Calculated properties

| Crystal | Symmetry | System | Functional | Remark | Result |
|---|---|---|---|---|---|
| Y2OsNiSi2Ge2 | Pm | - | HSE06 | - | near-Fermi-level density of states (DOS, window half-width ≈ 0.4 eV) 0.368 states/eV per atom; excess enthalpy over a mechanical mixture of Amm2 Y2OsNiGe4 and Amm2 Y2OsNiSi4 0.888 meV atom⁻¹ |
| Mg3Ga2Al | Ibam | - | rev-vdW-DF2 | - | near-Fermi-level density of states (DOS, window half-width ≈ 0.4 eV) 0.328 states/eV per atom |
| CaMg4Rh | Pmma | - | rVV10 | - | near-Fermi-level density of states (DOS, window half-width ≈ 0.4 eV) 0.544 states/eV per atom |
| ZrMoS4 | P-3m1 | neutral S interstitial (S_i), 48-atom cell | r2SCAN+rVV10 | doubtful: the cells may differ in a second way, such as a distortion that only some of them made, so their differences needn't come from the stated change | near-Fermi-level density of states (DOS, window half-width ≈ 0.4 eV) 0.270 states/eV per atom |
| Rh2Zn | I4/mmm | - | N12 | - | near-Fermi-level density of states (DOS, window half-width ≈ 0.4 eV) 1.186 states/eV per atom |
| Ag3GaBi3S8 | R-3m | neutral Ag interstitial (Ag_i), 30-atom cell | r2SCAN-L | - | near-Fermi-level density of states (DOS, window half-width ≈ 0.4 eV) 0.237 states/eV per atom |
| ordered BaCu2As0.5Sb1.5 | C222 | P incorporated on the Sb sublattice (P_Sb) (4-fold site), 1 in 9 | r²SCAN | - | near-Fermi-level density of states (DOS, window half-width ≈ 0.4 eV) 0.347 states/eV per atom |
| Y2FePt3Ge4 | P-4m2 | - | vdW-DF-cx | - | near-Fermi-level density of states (DOS, window half-width ≈ 0.4 eV) 0.538 states/eV per atom |